Relaxed structures from a DFT study of Si substituting for Al at the metastable form of the coincidence interface of Al-terminated θ-CuAl2(001) with Ta-terminated WC-type TaN(0001)

They can include metastable forms and reference structures, such as a clean host or a free molecule. Learned potentials proposed many of the starting structures, and made any amorphous part.

A slab (Al62Cu31N45Ta60), relaxed in r2SCAN with the first 48 atoms held:
198
Lattice="6.0007 6.0007 0 -12.0015 6.0007 0 0 0 35.87" pbc="T T F"
N 1.967 2.003 13.746
N -9.244 5.205 13.701
N -1.64 5.608 13.749
N 5.959 5.995 13.748
N -4.458 6.418 13.737
N -7.236 7.208 13.728
N -5.248 9.198 13.729
N -0.849 2.811 13.8
N -3.647 3.6 13.75
N 3.955 4.006 13.758
N -6.449 4.395 13.77
N 1.171 4.793 13.791
N 3.167 6.791 13.792
N 0.359 7.603 13.777
N -2.434 8.411 13.771
Ta -2.058 4.021 15.233
Ta -4.83 4.807 15.187
Ta -7.667 5.622 15.172
Ta -0.032 5.969 15.22
Ta -10.415 6.375 15.155
Ta -2.847 6.792 15.186
Ta 1.994 7.993 15.224
Ta -8.406 8.381 15.191
Ta -3.663 9.628 15.174
Ta -6.42 10.367 15.196
Ta -1.217 1.165 15.271
Ta 0.796 3.179 15.269
Ta 2.786 5.175 15.32
Ta -5.641 7.603 15.251
Ta -0.816 8.777 15.311
Cu -6.507 4.689 17.241
Cu -2.725 8.471 17.238
Cu -9.609 7.434 17.337
Cu -5.468 11.582 17.341
Cu -2.266 2.542 17.418
Cu -0.575 4.23 17.422
Al -4.4 3.554 17.631
Al -8.997 4.958 17.6
Al -4.42 6.395 17.588
Al -1.588 6.365 17.612
Al 1.157 6.792 17.597
Al -7.696 9.639 17.56
Al -7.13 7.01 17.697
Al -5.054 9.099 17.7
Al 0.059 1.906 17.804
Al 1.781 4.058 17.799
Al 3.898 6.176 17.794
Al -0.806 8.773 18.719
Ta -1.244 1.205 6.514
Ta 0.756 3.206 6.514
Ta -2.042 4.003 6.514
Ta -4.841 4.802 6.507
Ta 2.757 5.206 6.515
Ta -7.642 5.603 6.5
Ta -0.041 6.003 6.515
Ta -10.445 6.406 6.503
Ta -2.84 6.802 6.507
Ta -5.642 7.604 6.5
Ta 1.959 8.003 6.515
Ta -8.445 8.406 6.504
Ta -0.84 8.802 6.508
Ta -3.642 9.604 6.5
Ta -6.445 10.406 6.504
N 1.955 2.007 7.98
N -0.843 2.804 7.99
N -3.642 3.603 7.987
N 3.955 4.007 7.981
N -6.442 4.402 7.979
N 1.157 4.805 7.99
N -9.245 5.205 7.973
N -1.641 5.603 7.987
N 5.955 6.007 7.98
N -4.442 6.403 7.978
N 3.157 6.805 7.991
N -7.245 7.206 7.974
N 0.358 7.604 7.988
N -2.441 8.404 7.979
N -5.245 9.206 7.974
Ta -1.239 1.199 9.416
Ta 0.762 3.2 9.416
Ta -2.037 3.998 9.415
Ta -4.837 4.797 9.406
Ta 2.762 5.2 9.417
Ta -7.637 5.598 9.396
Ta -0.036 5.998 9.416
Ta -10.44 6.4 9.399
Ta -2.836 6.798 9.406
Ta -5.637 7.599 9.397
Ta 1.964 7.998 9.416
Ta -8.439 8.401 9.401
Ta -0.836 8.798 9.41
Ta -3.637 9.599 9.396
Ta -6.439 10.401 9.402
N -9.241 5.201 10.847
N 1.957 2.007 10.859
N -0.841 2.802 10.879
N -3.64 3.599 10.87
N 3.957 4.005 10.863
N -6.441 4.397 10.861
N 1.161 4.802 10.88
N -1.638 5.601 10.87
N 5.955 6.005 10.86
N -4.441 6.402 10.858
N 3.16 6.801 10.881
N -7.241 7.203 10.851
N 0.36 7.602 10.876
N -2.437 8.402 10.862
N -5.242 9.202 10.852
Ta -1.239 1.201 12.338
Ta 0.761 3.2 12.337
Ta -2.038 3.998 12.325
Ta -4.84 4.797 12.311
Ta 2.762 5.199 12.34
Ta -7.637 5.597 12.295
Ta -0.035 6 12.329
Ta -10.441 6.402 12.293
Ta -2.837 6.801 12.311
Ta -5.639 7.6 12.303
Ta 1.962 7.996 12.33
Ta -8.439 8.402 12.305
Ta -0.837 8.799 12.333
Ta -3.636 9.598 12.296
Ta -6.441 10.4 12.306
Cu -3.457 1.912 19.343
Cu 0.054 5.404 19.349
Cu -8.831 8.347 19.336
Cu -6.384 10.787 19.319
Cu -5.916 5.19 19.436
Cu -3.23 7.892 19.439
Al -1.913 3.875 19.811
Al -10.273 6.235 19.886
Al -1.155 1.068 20.375
Al 0.885 3.124 20.397
Al -8.301 4.302 20.588
Al -7.079 7.122 20.624
Al -5.149 9.073 20.637
Al 3.769 4.21 20.736
Al -3.844 5.811 20.713
Al -1.12 7.134 20.748
Al -5.176 3.097 20.76
Al 1.917 6.054 20.754
Cu -3.071 2.179 21.692
Cu -0.193 5.067 21.715
Cu -9.177 8.04 21.686
Cu -6.058 11.167 21.678
Cu -6.136 5.139 21.802
Cu -3.148 8.129 21.788
Al 0.818 1.158 22.898
Al -1.074 3.065 22.935
Al 1.878 4.157 22.915
Al 3.868 6.104 22.913
Al -7.067 9.098 22.944
Al -8.18 6.066 23.007
Al -2.188 6.068 23.045
Al -5.184 7.163 22.967
Al 0.805 7.185 22.984
Al -1.103 9.119 22.977
Al -4.085 10.2 22.994
Al -4.081 4.19 23.057
Cu -3.125 2.124 24.118
Cu -9.155 8.136 24.086
Cu -3.136 8.138 24.145
Cu -0.144 5.123 24.15
Cu -6.132 5.151 24.23
Cu -6.12 11.145 24.154
Al 3.82 4.178 25.216
Al -1.119 1.149 25.263
Al -5.158 3.081 25.336
Al 0.789 3.078 25.265
Al -2.175 4.145 25.333
Al -10.111 6.108 25.334
Al 1.904 6.088 25.256
Al -7.08 7.223 25.326
Al -1.057 7.212 25.332
Al -8.186 4.209 25.356
Al -4.071 6.089 25.364
Al -5.168 9.142 25.352
Cu -9.165 8.172 26.493
Cu -3.107 8.152 26.501
Cu -0.15 5.158 26.631
Cu -3.075 2.078 26.672
Cu -6.146 5.172 26.706
Cu -6.159 11.207 26.725
Al 3.308 5.515 27.517
Al 0.741 7.308 27.51
Al -6.967 9.033 27.535
Al -4.121 4.192 27.61
Cu -0.94 1.341 27.737
Al -8.101 6.181 27.701
Al -4.079 10.1 27.718
Al -2.156 6.24 27.752
Al -5.05 7.149 27.759
Al -1.151 9.153 27.778
Al 1.144 3.501 27.944
Al -1.568 3.63 27.98
Al -10.643 6.757 28.048
Al -8.855 8.401 29.212
Al -3.142 8.191 29.293

A slab (Al61Cu31N45SiTa60), relaxed in r2SCAN with the first 48 atoms held:
198
Lattice="6.0007 6.0007 0 -12.0015 6.0007 0 0 0 35.87" pbc="T T F"
N 1.967 2.003 13.746
N -9.244 5.205 13.701
N -1.64 5.608 13.749
N 5.959 5.995 13.748
N -4.458 6.418 13.737
N -7.236 7.208 13.728
N -5.248 9.198 13.729
N -0.849 2.811 13.8
N -3.647 3.6 13.75
N 3.955 4.006 13.758
N -6.449 4.395 13.77
N 1.171 4.793 13.791
N 3.167 6.791 13.792
N 0.359 7.603 13.777
N -2.434 8.411 13.771
Ta -2.058 4.021 15.233
Ta -4.83 4.807 15.187
Ta -7.667 5.622 15.172
Ta -0.032 5.969 15.22
Ta -10.415 6.375 15.155
Ta -2.847 6.792 15.186
Ta 1.994 7.993 15.224
Ta -8.406 8.381 15.191
Ta -3.663 9.628 15.174
Ta -6.42 10.367 15.196
Ta -1.217 1.165 15.271
Ta 0.796 3.179 15.269
Ta 2.786 5.175 15.32
Ta -5.641 7.603 15.251
Ta -0.816 8.777 15.311
Cu -6.507 4.689 17.241
Cu -2.725 8.471 17.238
Cu -9.609 7.434 17.337
Cu -5.468 11.582 17.341
Cu -2.266 2.542 17.418
Cu -0.575 4.23 17.422
Al -4.4 3.554 17.631
Al -8.997 4.958 17.6
Al -4.42 6.395 17.588
Al -1.588 6.365 17.612
Al 1.157 6.792 17.597
Al -7.696 9.639 17.56
Al -7.13 7.01 17.697
Al -5.054 9.099 17.7
Al 0.059 1.906 17.804
Al 1.781 4.058 17.799
Al 3.898 6.176 17.794
Al -0.806 8.773 18.719
Ta -1.244 1.205 6.514
Ta 0.756 3.206 6.514
Ta -2.042 4.003 6.514
Ta -4.841 4.802 6.507
Ta 2.756 5.206 6.515
Ta -7.642 5.603 6.5
Ta -0.041 6.003 6.515
Ta -10.445 6.406 6.503
Ta -2.84 6.802 6.507
Ta -5.642 7.604 6.5
Ta 1.959 8.003 6.515
Ta -8.445 8.406 6.504
Ta -0.84 8.802 6.508
Ta -3.642 9.604 6.5
Ta -6.445 10.406 6.504
N 1.955 2.007 7.98
N -0.843 2.804 7.99
N -3.642 3.603 7.987
N 3.955 4.007 7.981
N -6.442 4.402 7.979
N 1.157 4.805 7.99
N -9.245 5.205 7.973
N -1.641 5.603 7.987
N 5.955 6.007 7.98
N -4.442 6.403 7.978
N 3.157 6.805 7.991
N -7.245 7.206 7.973
N 0.358 7.604 7.988
N -2.441 8.404 7.979
N -5.245 9.206 7.974
Ta -1.239 1.2 9.416
Ta 0.762 3.2 9.416
Ta -2.037 3.998 9.415
Ta -4.837 4.797 9.406
Ta 2.762 5.2 9.417
Ta -7.637 5.598 9.396
Ta -0.036 5.998 9.416
Ta -10.44 6.4 9.399
Ta -2.836 6.798 9.405
Ta -5.638 7.599 9.397
Ta 1.964 7.998 9.416
Ta -8.439 8.401 9.401
Ta -0.836 8.798 9.41
Ta -3.637 9.599 9.396
Ta -6.439 10.401 9.402
N -9.241 5.202 10.846
N 1.957 2.007 10.859
N -0.841 2.802 10.879
N -3.64 3.599 10.87
N 3.957 4.005 10.863
N -6.441 4.398 10.861
N 1.161 4.802 10.88
N -1.638 5.602 10.87
N 5.955 6.005 10.86
N -4.441 6.402 10.858
N 3.16 6.801 10.881
N -7.241 7.203 10.851
N 0.36 7.602 10.875
N -2.436 8.402 10.861
N -5.242 9.202 10.851
Ta -1.239 1.201 12.338
Ta 0.761 3.2 12.337
Ta -2.038 3.999 12.325
Ta -4.84 4.798 12.311
Ta 2.762 5.2 12.34
Ta -7.637 5.597 12.295
Ta -0.035 6 12.329
Ta -10.441 6.402 12.293
Ta -2.837 6.801 12.311
Ta -5.639 7.6 12.303
Ta 1.962 7.997 12.33
Ta -8.439 8.402 12.305
Ta -0.837 8.799 12.333
Ta -3.636 9.598 12.295
Ta -6.441 10.401 12.306
Cu -3.45 1.902 19.341
Cu 0.045 5.403 19.348
Cu -8.834 8.346 19.334
Cu -6.388 10.782 19.325
Cu -5.919 5.189 19.437
Cu -3.224 7.89 19.438
Al -1.917 3.862 19.835
Al -10.278 6.233 19.89
Al -1.17 1.059 20.386
Al 0.881 3.106 20.395
Al -8.311 4.29 20.593
Al -7.079 7.119 20.635
Al -5.151 9.058 20.632
Al -5.167 3.086 20.747
Al 3.762 4.201 20.745
Al -3.854 5.815 20.721
Al -1.122 7.136 20.746
Al 1.907 6.05 20.754
Cu -3.092 2.158 21.703
Cu -0.204 5.051 21.698
Cu -9.178 8.024 21.679
Cu -6.065 11.153 21.682
Cu -6.138 5.12 21.795
Cu -3.155 8.118 21.793
Al 0.817 1.161 22.893
Al -1.087 3.043 22.918
Al 1.875 4.134 22.92
Al 3.853 6.103 22.932
Al -7.086 9.06 22.948
Al -4.081 4.157 23.049
Al -8.191 6.045 23.012
Al -2.215 6.062 23.035
Al -5.182 7.142 22.97
Al 0.8 7.178 22.991
Al -1.118 9.097 22.971
Al -4.094 10.167 22.987
Cu -3.125 2.096 24.145
Cu -0.168 5.119 24.103
Cu -9.159 8.115 24.101
Cu -6.142 11.128 24.114
Cu -6.133 5.108 24.201
Cu -3.166 8.122 24.178
Al 3.805 4.136 25.243
Al -1.079 1.194 25.316
Al -5.176 3.052 25.332
Al 0.814 3.103 25.264
Al -2.198 4.136 25.306
Al -8.188 4.175 25.345
Al -10.101 6.087 25.29
Al 1.887 6.053 25.283
Al -7.119 7.152 25.337
Al -1.095 7.191 25.328
Al -5.219 9.07 25.348
Al -4.111 6.079 25.391
Cu -6.138 11.151 26.515
Cu -0.192 5.144 26.57
Cu -9.153 8.135 26.587
Cu -3.173 8.161 26.556
Cu -3.084 1.997 26.701
Cu -6.131 5.111 26.682
Al 0.674 7.295 27.499
Al -4.077 4.135 27.594
Al 3.256 5.446 27.63
Al -8.193 6.006 27.585
Al -7.051 8.995 27.62
Al -2.207 6.155 27.714
Al -5.166 7.136 27.766
Al -1.206 9.156 27.802
Cu -1.064 1.137 27.947
Al -1.438 3.503 27.87
Al 1.32 3.644 27.872
Al -10.703 6.804 27.933
Al -4.171 10.091 27.907
Si -6.386 11.078 28.971
Al -3.157 8.08 29.303

A slab (Al62Cu31N45Ta60), relaxed in r2SCAN with the first 48 atoms held:
198
Lattice="6.0007 6.0007 0 -12.0015 6.0007 0 0 0 35.87" pbc="T T F"
N 1.967 2.003 13.746
N -9.244 5.205 13.701
N -1.64 5.608 13.749
N 5.959 5.995 13.748
N -4.458 6.418 13.737
N -7.236 7.208 13.728
N -5.248 9.198 13.729
N -0.849 2.811 13.8
N -3.647 3.6 13.75
N 3.955 4.006 13.758
N -6.449 4.395 13.77
N 1.171 4.793 13.791
N 3.167 6.791 13.792
N 0.359 7.603 13.777
N -2.434 8.411 13.771
Ta -2.058 4.021 15.233
Ta -4.83 4.807 15.187
Ta -7.667 5.622 15.172
Ta -0.032 5.969 15.22
Ta -10.415 6.375 15.155
Ta -2.847 6.792 15.186
Ta 1.994 7.993 15.224
Ta -8.406 8.381 15.191
Ta -3.663 9.628 15.174
Ta -6.42 10.367 15.196
Ta -1.217 1.165 15.271
Ta 0.796 3.179 15.269
Ta 2.786 5.175 15.32
Ta -5.641 7.603 15.251
Ta -0.816 8.777 15.311
Cu -6.507 4.689 17.241
Cu -2.725 8.471 17.238
Cu -9.609 7.434 17.337
Cu -5.468 11.582 17.341
Cu -2.266 2.542 17.418
Cu -0.575 4.23 17.422
Al -4.4 3.554 17.631
Al -8.997 4.958 17.6
Al -4.42 6.395 17.588
Al -1.588 6.365 17.612
Al 1.157 6.792 17.597
Al -7.696 9.639 17.56
Al -7.13 7.01 17.697
Al -5.054 9.099 17.7
Al 0.059 1.906 17.804
Al 1.781 4.058 17.799
Al 3.898 6.176 17.794
Al -0.806 8.773 18.719
Ta -1.244 1.205 6.514
Ta 0.756 3.206 6.514
Ta -2.042 4.003 6.514
Ta -4.841 4.802 6.507
Ta 2.757 5.206 6.515
Ta -7.642 5.603 6.5
Ta -0.041 6.003 6.515
Ta -10.445 6.406 6.503
Ta -2.84 6.802 6.507
Ta -5.642 7.604 6.5
Ta 1.959 8.003 6.515
Ta -8.445 8.406 6.504
Ta -0.84 8.802 6.508
Ta -3.642 9.604 6.5
Ta -6.445 10.406 6.504
N 1.955 2.007 7.98
N -0.843 2.805 7.99
N -3.642 3.603 7.987
N 3.955 4.007 7.981
N -6.442 4.402 7.979
N 1.157 4.805 7.99
N -9.245 5.205 7.973
N -1.641 5.603 7.987
N 5.955 6.007 7.98
N -4.442 6.403 7.978
N 3.157 6.805 7.99
N -7.245 7.206 7.973
N 0.358 7.604 7.988
N -2.441 8.404 7.979
N -5.245 9.206 7.974
Ta -1.239 1.2 9.416
Ta 0.762 3.2 9.416
Ta -2.037 3.998 9.415
Ta -4.837 4.797 9.405
Ta 2.762 5.2 9.417
Ta -7.637 5.598 9.396
Ta -0.036 5.998 9.416
Ta -10.44 6.4 9.399
Ta -2.836 6.798 9.405
Ta -5.638 7.599 9.397
Ta 1.964 7.998 9.416
Ta -8.439 8.401 9.401
Ta -0.836 8.798 9.41
Ta -3.637 9.599 9.396
Ta -6.439 10.401 9.402
N -9.241 5.202 10.846
N 1.957 2.007 10.859
N -0.841 2.802 10.879
N -3.64 3.599 10.87
N 3.957 4.005 10.863
N -6.441 4.398 10.861
N 1.161 4.802 10.88
N -1.638 5.602 10.87
N 5.955 6.005 10.86
N -4.441 6.402 10.858
N 3.16 6.801 10.881
N -7.241 7.203 10.851
N 0.36 7.602 10.875
N -2.437 8.402 10.861
N -5.242 9.202 10.851
Ta -1.239 1.201 12.338
Ta 0.761 3.2 12.337
Ta -2.038 3.999 12.325
Ta -4.84 4.798 12.311
Ta 2.763 5.2 12.34
Ta -7.637 5.597 12.295
Ta -0.035 6 12.329
Ta -10.441 6.402 12.293
Ta -2.837 6.801 12.311
Ta -5.639 7.6 12.303
Ta 1.962 7.997 12.33
Ta -8.439 8.402 12.305
Ta -0.837 8.799 12.333
Ta -3.636 9.598 12.295
Ta -6.441 10.401 12.306
Cu -3.45 1.902 19.339
Cu 0.049 5.399 19.347
Cu -8.828 8.343 19.33
Cu -6.381 10.781 19.326
Cu -5.918 5.182 19.439
Cu -3.219 7.882 19.437
Al -1.915 3.863 19.835
Al -10.271 6.232 19.889
Al -1.164 1.056 20.376
Al 0.883 3.1 20.395
Al -8.309 4.287 20.593
Al -7.076 7.113 20.633
Al -5.145 9.051 20.627
Al -5.165 3.083 20.749
Al 3.766 4.198 20.738
Al -3.848 5.807 20.716
Al 1.912 6.048 20.75
Al -1.116 7.13 20.746
Cu -3.081 2.155 21.697
Cu -0.193 5.048 21.699
Cu -9.175 8.021 21.672
Cu -6.06 11.147 21.682
Cu -6.136 5.117 21.8
Cu -3.148 8.109 21.792
Al 0.823 1.156 22.891
Al -1.08 3.044 22.917
Al 1.885 4.131 22.916
Al 3.862 6.097 22.928
Al -7.079 9.054 22.942
Al -4.07 4.155 23.048
Al -8.188 6.042 23.01
Al -2.201 6.056 23.037
Al -5.176 7.137 22.97
Al 0.812 7.171 22.992
Al -1.111 9.088 22.976
Al -4.086 10.158 22.986
Cu -3.114 2.09 24.138
Cu -0.15 5.112 24.109
Cu -9.151 8.111 24.089
Cu -6.131 11.121 24.109
Cu -6.129 5.104 24.205
Cu -3.158 8.115 24.177
Al 3.824 4.124 25.248
Al -1.08 1.165 25.322
Al -5.156 3.047 25.326
Al 0.809 3.078 25.252
Al -2.187 4.13 25.303
Al 1.908 6.048 25.285
Al -10.097 6.08 25.292
Al -7.104 7.158 25.328
Al -1.082 7.195 25.326
Al -8.185 4.165 25.358
Al -4.094 6.066 25.381
Al -5.208 9.072 25.35
Cu -6.131 11.139 26.541
Cu -0.174 5.148 26.569
Cu -9.155 8.119 26.568
Cu -3.17 8.14 26.556
Cu -3.072 2.008 26.698
Cu -6.122 5.087 26.674
Al 0.678 7.315 27.493
Al -4.054 4.149 27.584
Al 3.279 5.445 27.618
Al -8.143 6.041 27.6
Al -7.03 8.948 27.594
Al -2.171 6.169 27.731
Al -5.129 7.074 27.788
Al -1.224 9.156 27.83
Cu -1.036 1.149 27.933
Al -1.426 3.517 27.878
Al 1.336 3.635 27.851
Al -4.121 10.097 27.865
Al -10.674 6.791 27.954
Al -6.378 11.049 29.138
Al -3.181 8.089 29.318

A slab (Al61Cu31N45SiTa60), relaxed in r2SCAN with the first 48 atoms held:
198
Lattice="6.0007 6.0007 0 -12.0015 6.0007 0 0 0 35.87" pbc="T T F"
N 1.967 2.003 13.746
N -9.244 5.205 13.701
N -1.64 5.608 13.749
N 5.959 5.995 13.748
N -4.458 6.418 13.737
N -7.236 7.208 13.728
N -5.248 9.198 13.729
N -0.849 2.811 13.8
N -3.647 3.6 13.75
N 3.955 4.006 13.758
N -6.449 4.395 13.77
N 1.171 4.793 13.791
N 3.167 6.791 13.792
N 0.359 7.603 13.777
N -2.434 8.411 13.771
Ta -2.058 4.021 15.233
Ta -4.83 4.807 15.187
Ta -7.667 5.622 15.172
Ta -0.032 5.969 15.22
Ta -10.415 6.375 15.155
Ta -2.847 6.792 15.186
Ta 1.994 7.993 15.224
Ta -8.406 8.381 15.191
Ta -3.663 9.628 15.174
Ta -6.42 10.367 15.196
Ta -1.217 1.165 15.271
Ta 0.796 3.179 15.269
Ta 2.786 5.175 15.32
Ta -5.641 7.603 15.251
Ta -0.816 8.777 15.311
Cu -6.507 4.689 17.241
Cu -2.725 8.471 17.238
Cu -9.609 7.434 17.337
Cu -5.468 11.582 17.341
Cu -2.266 2.542 17.418
Cu -0.575 4.23 17.422
Al -4.4 3.554 17.631
Al -8.997 4.958 17.6
Al -4.42 6.395 17.588
Al -1.588 6.365 17.612
Al 1.157 6.792 17.597
Al -7.696 9.639 17.56
Al -7.13 7.01 17.697
Al -5.054 9.099 17.7
Al 0.059 1.906 17.804
Al 1.781 4.058 17.799
Al 3.898 6.176 17.794
Al -0.806 8.773 18.719
Ta -1.244 1.205 6.514
Ta 0.756 3.206 6.514
Ta -2.042 4.003 6.514
Ta -4.841 4.802 6.507
Ta 2.757 5.206 6.515
Ta -7.642 5.603 6.5
Ta -0.041 6.003 6.515
Ta -10.445 6.406 6.503
Ta -2.84 6.802 6.507
Ta -5.642 7.604 6.5
Ta 1.959 8.003 6.515
Ta -8.445 8.406 6.504
Ta -0.84 8.802 6.508
Ta -3.642 9.604 6.5
Ta -6.445 10.406 6.504
N 1.955 2.007 7.98
N -0.843 2.805 7.99
N -3.642 3.603 7.987
N 3.955 4.007 7.981
N -6.442 4.402 7.979
N 1.157 4.805 7.99
N -9.245 5.205 7.973
N -1.641 5.603 7.987
N 5.955 6.007 7.98
N -4.442 6.403 7.978
N 3.157 6.805 7.991
N -7.245 7.206 7.973
N 0.359 7.604 7.988
N -2.441 8.404 7.979
N -5.245 9.206 7.974
Ta -1.239 1.199 9.416
Ta 0.762 3.2 9.416
Ta -2.037 3.998 9.415
Ta -4.837 4.797 9.406
Ta 2.762 5.2 9.417
Ta -7.637 5.598 9.396
Ta -0.036 5.998 9.416
Ta -10.44 6.4 9.399
Ta -2.836 6.798 9.405
Ta -5.637 7.599 9.397
Ta 1.964 7.998 9.416
Ta -8.439 8.401 9.401
Ta -0.836 8.798 9.41
Ta -3.637 9.599 9.396
Ta -6.439 10.401 9.402
N -9.241 5.202 10.846
N 1.957 2.007 10.859
N -0.841 2.802 10.879
N -3.64 3.599 10.87
N 3.957 4.005 10.863
N -6.441 4.398 10.861
N 1.161 4.802 10.88
N -1.638 5.602 10.87
N 5.956 6.005 10.86
N -4.441 6.402 10.858
N 3.16 6.801 10.881
N -7.241 7.203 10.851
N 0.36 7.602 10.876
N -2.436 8.402 10.861
N -5.242 9.202 10.851
Ta -1.239 1.201 12.337
Ta 0.761 3.2 12.337
Ta -2.037 3.999 12.325
Ta -4.84 4.798 12.311
Ta 2.763 5.199 12.34
Ta -7.637 5.597 12.295
Ta -0.035 6 12.329
Ta -10.441 6.402 12.293
Ta -2.837 6.801 12.311
Ta -5.639 7.6 12.303
Ta 1.962 7.997 12.33
Ta -8.439 8.402 12.305
Ta -0.837 8.799 12.333
Ta -3.636 9.598 12.295
Ta -6.44 10.401 12.306
Cu -8.831 8.348 19.328
Cu -6.393 10.794 19.321
Cu -3.446 1.901 19.363
Cu -5.9 5.185 19.426
Cu 0.051 5.4 19.358
Cu -3.222 7.864 19.431
Al -1.9 3.854 19.816
Al -10.274 6.227 19.889
Al -1.161 1.062 20.384
Al 0.885 3.121 20.38
Al -8.307 4.28 20.573
Al -7.077 7.123 20.623
Al -5.15 9.072 20.617
Al 3.756 4.208 20.745
Al -3.838 5.795 20.726
Al -5.179 3.077 20.764
Al 1.905 6.045 20.77
Al -1.122 7.123 20.752
Cu -3.085 2.157 21.728
Cu -0.2 5.042 21.729
Cu -9.2 8.027 21.662
Cu -6.083 11.154 21.681
Cu -6.152 5.123 21.785
Cu -3.16 8.125 21.775
Al 0.817 1.129 22.909
Al 1.861 4.122 22.947
Al -5.192 7.145 22.935
Al -7.089 9.052 22.914
Al -1.071 3.04 22.966
Al -4.113 4.185 23.048
Al -8.215 6.048 22.956
Al -2.211 6.053 23.044
Al 3.864 6.089 22.95
Al 0.763 7.167 23.011
Al -1.128 9.116 22.971
Al -4.104 10.192 22.959
Cu -3.144 2.113 24.119
Cu -9.17 8.103 24.09
Cu -3.172 8.129 24.138
Cu -6.161 5.134 24.216
Cu -0.165 5.101 24.174
Cu -6.137 11.123 24.151
Al 3.822 4.114 25.16
Al -7.154 7.167 25.229
Al -5.241 3.071 25.325
Al 0.81 3.064 25.321
Al -8.245 4.202 25.34
Al -2.215 4.184 25.339
Al 1.906 6.036 25.278
Al -10.146 6.111 25.314
Al -1.1 7.157 25.333
Al -5.21 9.068 25.272
Al -1.093 1.149 25.358
Al -4.122 6.096 25.37
Cu -3.227 2.124 26.484
Cu -3.157 8.131 26.507
Cu -6.158 5.134 26.698
Cu -0.154 5.138 26.686
Cu -9.139 8.231 26.686
Cu -6.214 11.018 26.707
Al -8.317 6.042 27.515
Al -6.677 8.514 27.482
Al 0.785 1.083 27.617
Al -1.038 9.004 27.575
Al -4.123 4.152 27.682
Al -2.175 6.117 27.666
Al -4.096 10.131 27.683
Al -1.303 3.178 27.768
Al 3.661 4.461 27.835
Cu 4.312 6.759 27.872
Al 1.259 3.646 28.026
Al 1.658 6.336 27.964
Al -4.769 6.812 28.009
Si -3.284 2.246 29.05
Al -2.923 8.247 29.234
